First-principles data

Formula; Space group; Case; Theory; Remark; Result
LaHfAu2Ga2; Amm2; neutral Ga vacancy, 24-atom cell; AM05; doubtful: the average over energy may be far from the value at the Fermi level itself, and can even change the other way; density of states N(E) averaged over approximately E_F ± 0.4 eV 0.680 states/eV per atom
monoclinic TaTi2; P21/m; -; r2SCAN; -; density of states N(E) averaged over approximately E_F ± 0.4 eV 1.315 states/eV per atom
tetragonal Rh2WMg; P4/mmm; -; LDA; -; density of states N(E) averaged over approximately E_F ± 0.4 eV 0.611 states/eV per atom
LaPtBN; P4/nmm; Zr substituting for La, 1 in 8; AM05; -; density of states N(E) averaged over approximately E_F ± 0.4 eV 0.320 states/eV per atom
trigonal Al6Au3Sr2; P31m; -; PBEsol; -; density of states N(E) averaged over approximately E_F ± 0.4 eV 0.422 states/eV per atom
tetragonal Ti3Zr5N8; P4/mmm; Nb_Zr (site 3 of 3), Nb doping level: 20%; HSE06; -; density of states N(E) averaged over approximately E_F ± 0.4 eV 0.311 states/eV per atom
hexagonal Y5Si3; P63/mcm; Cr_Y (15-fold site), 1 out of 20; r2SCAN; -; "density of states N(E) averaged over approximately E_F ± 0.4 eV 0.517 states/eV per atom; spin polarization near the Fermi level 3.89 %; total magnetic moment per cell 2.876 Bohr magnetons; largest on-site spin moment 3.925 Bohr magnetons"
Ta4WSe10; -; Bi substituting for Ta (site 4 of 4) in a sheet, 1 in 8; WC; -; density of states N(E) averaged over approximately E_F ± 0.4 eV 0.459 states/eV per atom
hexagonal In3Pd2Sc3; P-62m; Pb_In, 1 out of 9; vdW-DF2; -; density of states N(E) averaged over approximately E_F ± 0.4 eV 0.618 states/eV per atom
tetragonal NbBe12; I4/mmm; v_Be^× (14-fold site), periodic cell with 52 atoms; vdW-DF3-opt2; -; density of states N(E) averaged over approximately E_F ± 0.4 eV 0.225 states/eV per atom
MnCo; Pmma; -; vdW-DF3-opt2; -; density of states N(E) averaged over approximately E_F ± 0.4 eV 1.133 states/eV per atom
cubic ZnCoSb; F-43m; v_Co^×, periodic cell with 24 atoms; r2SCAN+rVV10; -; density of states N(E) averaged over approximately E_F ± 0.4 eV 0.671 states/eV per atom